Computed values

| Compound | Space group | Case | Functional | Remark | Result |
|---|---|---|---|---|---|
| HfO<sub>3</sub>Zn | R3c, No. 161 | +0.75% [1-100] uniaxial strain | HSE06 | - | calculated electronic band gap 5.3 eV |
| Al<sub>2</sub>CuNiPt<sub>2</sub>Ti<sub>2</sub> | P-4m2, No. 115 | - | SevenNet-l3i5 (machine-learned potential) | doubtful: it relaxed to a cell whose proportions differ from the given one's by over 8% | E<sub>f</sub> -0.8 eV/atom |
| Al<sub>3</sub>As<sub>2</sub>N | I-4m2, No. 119 | under an applied pressure of 4 GPa | PET-OMat-S+D3(BJ) (machine-learned potential) | - | average lattice thermal conductivity at room temperature 22.09 W m⁻¹ K⁻¹; κ<sub>L</sub> perpendicular to c at room temperature 26.12 W m⁻¹ K⁻¹; κ<sub>l</sub>,avg (300 K, no isotope scattering) 22.09 W m⁻¹ K⁻¹ |
| SrZrSO6 | P312 | - | r²SCAN+D3(BJ)-ATM | - | lowest optical-branch frequency at the BZ center (negative for an imaginary mode) 43.36 cm^-1; average high-frequency dielectric constant 3.484; long-wavelength refractive index n<sub>∞</sub> averaged over polarisation directions 1.867; refractive index difference n<sub>e</sub> − n<sub>o</sub> -0.235 |
| HfS<sub>6</sub>Sn<sub>2</sub> | R-3, No. 148 | under an applied pressure of 2 GPa | HSE06+D3(BJ) | - | calculated electronic band gap 1.2 eV |
| F<sub>6</sub>RaRb | Pm-3, No. 200 | [001] axis strained by +2%, remaining dimensions unchanged | r2SCAN | - | average DOS within approximately ±0.2 eV of the Fermi level 1.408 states/eV per atom; ΔE vs. the undeformed cell 1.159 meV/atom; longitudinal stress in uniaxial tension (+) or compression (−) 0.844 GPa |
| AuMgSr<sub>2</sub> | R3m, No. 160 | - | PET-OMat-S (machine-learned potential) | - | bulk modulus B<sub>0</sub> 18 GPa |
| O<sub>7</sub>P<sub>2</sub>Sr<sub>2</sub> | C2/m, No. 12 | under +3.38% shear between [001] and [010] | r2SCAN | - | lowest optical-branch frequency at the BZ center (negative for an imaginary mode) 47.78 cm^-1; average high-frequency dielectric constant 2.569; long-wavelength refractive index n<sub>∞</sub> averaged over polarisation directions 1.603 |